Ti3Fe5B2 [No. 127] by r2SCAN meta-GGA -> average Bader volume of Ti 9.3 Å^3, average Bader volume of Fe 12.8 Å^3, average Bader volume of B 8.6 Å^3
Ba3SbBO3 [No. 194] by r2SCAN+rVV10 -> average Bader volume of Ba 27.3 Å^3, average Bader volume of Sb 61.6 Å^3, average Bader volume of B 1.9 Å^3, average Bader volume of O 16.6 Å^3
Ba2AcUO6 [No. 14] by r2SCAN+U -> average Bader volume of Ba 24.7 Å^3, average Bader volume of Ac 21.6 Å^3, average Bader volume of U 15.4 Å^3, average Bader volume of O 16.0 Å^3
Ba4PdTaO8 [Cmmm] by r2SCAN meta-GGA -> average Bader volume of Ba 23.5 Å^3, average Bader volume of Pd 12.1 Å^3, average Bader volume of Ta 8.8 Å^3, average Bader volume of O 13.8 Å^3